Computed values

DFT-r2SCAN run on Zn_Hf point defect close to the interface of amorphous HfO₂ on amorphous In₃GaZn₂O₈, site in the amorphous HfO₂ film, 0.9 Å off interface 2, CN = 8 (O) (remark: one site in one model; the glass itself may hold the carrier; includes a wider rearrangement of the stack; involves a charge at which the stack's own anions bond to each other; the same calculation in HSE06 missed its lab check) finished: transition level above valence band of amorphous In3GaZn2O8 (0/-2) = 0.75 eV